DFT results

Crystal	Symmetry	Functional	Magnetization M [μ_B/atom]
intermetallic Sc<sub>2</sub>MnZn<sub>3</sub>	P6<sub>3</sub>/mmc, #194	r2SCAN	0.48